DFT results

orthorhombic In2GaAsP2 [Imm2] | DFT-LDA | calculated band gap: 0.5 eV
AgCu2SbO4 [I-42m] | B1WC (remark: doubtful) | calculated band gap: 0.4 eV
tetragonal Ba2RuAgC [P4/mmm] | DFT-LDA | calculated band gap: 0.0 eV
monoclinic Ca3Cd2Se4Te [Cm] | r2SCAN meta-GGA | calculated band gap: 1.7 eV
tetragonal LaRuCoB2 [I-4m2] | GGA-PBEsol | calculated band gap: 0.0 eV
TiP-type molybdenum monocarbide, at 8 GPa | SCAN+rVV10 | calculated band gap: 0.0 eV; vs lab value: MoC (phase not stated) at ambient pressure: band gap = 0 eV (a metal, no gap)
tetragonal In2AlGaTe4 [I-42m] | r2SCAN meta-GGA | calculated band gap: 0.0 eV
CrB-type yttrium monosilicide [Cmcm] | r2SCAN+D3(BJ)-ATM | calculated band gap: 0.0 eV; vs lab value: band gap = 0 eV (metallic, no gap)